HSE06 on r2SCAN geometries gives an O atom (bonded to 3 In and 1 Ga; 3.38 Å from the defect) at interstitial H (charge -1; as H on metal; nearest metals Ga at 1.6 Å, Ga at 2.9 Å, In at 3.0 Å, Zn at 3.5 Å and Ga at 3.5 Å) in a-InGaZnO (In:Ga:Zn = 3:2:1) (remark: such values missed their lab check; a learned potential made the glass; usually not the lowest form at this charge) a ¹⁷O QCC (C_Q) of 3.91 MHz.